{"compound": "single Cu adatom at an A-type step on Cu(111) with Ta in every other edge site", "method": "transition-state theory on RPBE with r²SCAN+rVV10's prefactor", "remark": "the same calculation in r2SCAN+rVV10 missed its lab check on barriers; the added element's arrangement is assumed; only a scale, as the barrier is under 3 kT", "terrace site-to-site jump frequency per path at 25 °C [s⁻¹]": 1.8e+11, "terrace site-to-site jump frequency per path at 100 °C [s⁻¹]": 2.9e+11, "terrace site-to-site jump frequency per path at 250 °C [s⁻¹]": 5e+11, "terrace site-to-site jump frequency per path at 400 °C [s⁻¹]": 6.8e+11}
{"compound": "single Ru adatom at an Al-decorated B step of Ru(0001) (triangular microfacet, Al in every third edge site)", "method": "transition-state theory on r²SCAN+rVV10 with PBEsol's prefactor", "remark": "this method missed its lab check on barriers; the program warned about an electronic state; functionals disagree on its spin; the slab's magnetism may be an artefact; the added element's arrangement is assumed", "terrace site-to-site jump frequency per path at 25 °C [s⁻¹]": 76, "terrace site-to-site jump frequency per path at 100 °C [s⁻¹]": 10000, "terrace site-to-site jump frequency per path at 250 °C [s⁻¹]": 2.9e+06, "terrace site-to-site jump frequency per path at 400 °C [s⁻¹]": 6.5e+07}
{"compound": "a single Mo adatom at a close-packed step, with Sb in every second site of its edge, of Mo(110)", "method": "transition-state theory on r²SCAN+rVV10", "remark": "this method missed its lab check on barriers; the adatom is metastable, as it's lower once it enters or rearranges the surface; the slab's magnetism may be an artefact; the added element's arrangement is assumed", "terrace site-to-site jump frequency per path at 25 °C [s⁻¹]": 130, "terrace site-to-site jump frequency per path at 100 °C [s⁻¹]": 14000, "terrace site-to-site jump frequency per path at 250 °C [s⁻¹]": 3.1e+06, "terrace site-to-site jump frequency per path at 400 °C [s⁻¹]": 6.1e+07}
{"compound": "isolated Rh adatom at the A-type step (square microfacet) of Ir(111)", "method": "transition-state theory on r²SCAN+rVV10", "remark": "this method missed its lab check on barriers", "terrace site-to-site jump frequency per path at 25 °C [s⁻¹]": 7.5e+08, "terrace site-to-site jump frequency per path at 100 °C [s⁻¹]": 3.9e+09, "terrace site-to-site jump frequency per path at 250 °C [s⁻¹]": 2.5e+10, "terrace site-to-site jump frequency per path at 400 °C [s⁻¹]": 7.2e+10}